{"compound": "AuCu2SiS4", "space_group": "#121", "method": "r²SCAN-L", "remark": "doubtful: it includes the strain energy of another functional's geometry", "formation energy [eV/atom]": -0.40}